Computed values

We ran r²SCAN molecular dynamics on the recoil ejection of F from the surface of Cl-terminated Si(100)-(2×1) (initially one Cl per dimer atom) with 5.1 Cl atoms per nm² replaced by F (6.879 eV F recoil perpendicular to and away from the surface, site 0.42 Å below the outermost atom, 1 F–Si surface bond, cell area 1.18 nm², 0 K, one run) and found that its backward pull on the F atom 6.75 fs into the trajectory is 4.08 eV/Å, its backward pull on the F atom 14.92 fs into the trajectory is 3.14 eV/Å, its backward pull on the F atom 25.41 fs into the trajectory is 1.96 eV/Å, its backward pull on the F atom 36.51 fs into the trajectory is 1.18 eV/Å and its backward pull on the F atom 52.93 fs into the trajectory is 0.43 eV/Å.
When the recoil ejection of F from the surface of α-quartz SiO2(0001) with 9.7 F per nm² (single trajectory, topmost F bonded to 1 surface Si atom and given 8.681 eV of kinetic energy along the outward normal, 1.44 nm² supercell, T = 0 K) is calculated with r²SCAN molecular dynamics, the backward pull on the F atom 5.97 fs into the trajectory is 5.00 eV/Å, the backward pull on the F atom 13.07 fs into the trajectory is 4.26 eV/Å, the backward pull on the F atom 22.09 fs into the trajectory is 2.68 eV/Å, the backward pull on the F atom 33.62 fs into the trajectory is 1.27 eV/Å, the backward pull on the F atom 47.55 fs into the trajectory is 0.61 eV/Å and the backward pull on the F atom 63.38 fs into the trajectory is 0.33 eV/Å.